monoclinic Y3Sc2In3N8 in Cm, no. 8, +1% biaxial strain in the (010) plane; r2SCAN meta-GGA; distance from In to its farthest first-shell neighbor: 2.438 angstrom; out-of-plane strain ε_⊥ for the (010) orientation: -0.523 %
Sc3InAl2N6 in Cm, +0.75% biaxial strain in the (001) plane; DFT (PBEsol); distance from In to its farthest first-shell neighbor: 2.312 angstrom; out-of-plane strain ε_⊥ for the (001) orientation: -0.315 %
monoclinic InGa3Al2P6 in Pm, no. 6, +1% uniaxial strain along [010]; DFT (PBE); distance from In to its farthest first-shell neighbor: 2.558 angstrom; average strain perpendicular to the loading direction: -0.234 %
orthorhombic AuAg9In2 in Cmmm, no. 65, -0.8% uniaxial strain along [100]; r2SCAN meta-GGA; distance from In to its farthest first-shell neighbor: 3.010 angstrom; average strain perpendicular to the loading direction: 0.249 %
InGa3Al2N6 in Cm, +0.75% biaxial strain in the (001) plane; DFT (PBE); distance from In to its farthest first-shell neighbor: 2.182 angstrom; out-of-plane strain ε_⊥ for the (001) orientation: -0.376 %
orthorhombic ordered InTe0.75S0.25 in Cmmm, no. 65, +1.6% biaxial strain in the (001) plane; DFT (PBE); distance from In to its farthest first-shell neighbor: 3.684 angstrom; out-of-plane strain ε_⊥ for the (001) orientation: -1.000 %
monoclinic In6Te7 in P21/m, no. 11, at 4 GPa; DFT (PBEsol); distance from In to its farthest first-shell neighbor: 3.762 angstrom; volume change: -8.960 %
monoclinic InI3 in P21/c, no. 14, -1.5% biaxial strain in the (001) plane; r²SCAN+D3(BJ); distance from In to its farthest first-shell neighbor: 2.860 angstrom; out-of-plane strain ε_⊥ for the (001) orientation: 1.495 %
orthorhombic Sc3InAlN5 in Imm2, no. 44; DFT (PBE); distance from In to its farthest first-shell neighbor: 2.317 angstrom
orthorhombic InGa2As3 in Imm2, no. 44, +3% uniaxial strain along [001]; DFT (PBE); distance from In to its farthest first-shell neighbor: 2.685 angstrom; average strain perpendicular to the loading direction: -0.891 %
orthorhombic InB3N3Sb in Pmm2, no. 25, at 6 GPa; PBE+D3(BJ); distance from In to its farthest first-shell neighbor: 2.241 angstrom; volume change: -22.70 %
monoclinic CuIn2Al3O8 in Cm, no. 8, -0.8% biaxial strain in the (001) plane; DFT (PBE); distance from In to its farthest first-shell neighbor: 2.330 angstrom; out-of-plane strain ε_⊥ for the (001) orientation: 0.868 %
monoclinic In2O3 in C2/m, no. 12, +0.5% uniaxial strain along [001]; DFT (PBEsol); distance from In to its farthest first-shell neighbor: 2.313 angstrom; average strain perpendicular to the loading direction: -0.187 %
orthorhombic ordered In0.5Al0.5Sb in Pmn21, no. 31, +1.5% biaxial strain in the (100) plane; DFT (PBEsol); distance from In to its farthest first-shell neighbor: 2.846 angstrom; out-of-plane strain ε_⊥ for the (100) orientation: -0.985 %
orthorhombic In2GaAlAs4 in Pmm2, no. 25, +1.5% biaxial strain in the (100) plane; DFT (PBE); distance from In to its farthest first-shell neighbor: 2.678 angstrom; out-of-plane strain ε_⊥ for the (100) orientation: -0.885 %
monoclinic ordered InP0.5As0.5 in Pm, no. 6, +0.5% biaxial strain in the (001) plane; DFT (PBEsol); distance from In to its farthest first-shell neighbor: 2.637 angstrom; out-of-plane strain ε_⊥ for the (001) orientation: -0.288 %